Calculated properties

Formula, Case, Theory, Remark, E_seg relative to a substitutional site in bulk CuAl₂ (negative if bound) [eV]
P substituting on the Cu site at the (211) twin interface in the θ phase CuAl₂, "solute replacing Cu at 0.5 Å from the GB plane, coverage of 1 atom per 0.74 nm²", DFT-r2SCAN, not checked against measurements, -0.15